Q: What does ωB97X-D3(BJ) give for the reactant adduct in the vapor-phase ligand-exchange step HfH$_3$I + AlH$_3$ → HfH$_4$ + AlH$_2$I (singlet)?
A: The Hf–I distance (bond broken in the reaction) is 2.67 angstrom, the Mayer bond order (MBO) of the Hf–I bond cleaved during the reaction is 1.14, the Al–H distance (bond broken in the reaction) is 1.68 angstrom, the Mayer bond order (MBO) of the Al–H bond cleaved during the reaction is 0.58, the Hf–H distance (bond formed in the reaction) is 2.07 angstrom and the Mayer bond index of the Hf-H bond that the reaction creates is 0.38.